Calculations on the band of the C-C stretch of CH bonded to two C and Hf (the higher in wavenumber of 2 such; 2 modes per cell) at the reacting site before the step O-Hf(C5H5)(OH)2* + H2O → O-Hf(OH)3* + CpH (earlier: HfCp(NMe2)3 binds at O-H and loses NMe2 as HNMe2, then H2O replaces the grafted group's NMe2 with OH, releasing HNMe2 (twice)) on OH-terminated α-cristobalite SiO2(101) with 4.9 single Si-OH groups per nm² (1.6 nm² per periodic cell) with rev-vdW-DF2 (remark: not checked against measurements) yield an infrared intensity I⊥ (per cell, field perpendicular to the surface plane) of 0.0 km/mol.